DFT results

formation of Rh(GeH2Cl)Cl2 from RhCl3 and GeH2 via gas-phase insertion by ωB97M-V//ωB97X-D3(BJ) (remark: this method missed its lab check on transition metals' reaction enthalpies; a ground state's spin is unsure) → H(products) − H(reactants) at 298 K -321.2 kJ mol⁻¹, reaction Gibbs free energy (T = 100 °C, p = 1 bar) -271.8 kJ mol⁻¹, reaction Gibbs free energy (T = 200 °C, p = 1 bar) -257.8 kJ mol⁻¹, reaction Gibbs free energy (T = 300 °C, p = 1 bar) -243.8 kJ mol⁻¹, reaction Gibbs free energy (T = 400 °C, p = 1 bar) -229.9 kJ mol⁻¹
protonolysis reaction InF3(g) + H2O2(g) → In(OOH)F2(g) + HF(g) by ωB97M-V//ωB97X-D3(BJ) → H(products) − H(reactants) at 298 K 23.1 kJ mol⁻¹, reaction Gibbs free energy (T = 100 °C, p = 1 bar) 24.8 kJ mol⁻¹, reaction Gibbs free energy (T = 200 °C, p = 1 bar) 25.4 kJ mol⁻¹, reaction Gibbs free energy (T = 300 °C, p = 1 bar) 25.8 kJ mol⁻¹, reaction Gibbs free energy (T = 400 °C, p = 1 bar) 26.2 kJ mol⁻¹